First-principles data

SOGGA gives ScZnCrO4 (space group #74) a largest on-site spin moment of 2.666 μB.
LDA+U gives Sn substituting for V in Sr3V2O8 (space group R-3m) (25% Sn) (remark: doubtful: the cell's symmetry or starting geometry may have kept it from a lower structure) a largest on-site spin moment of 0.312 μB.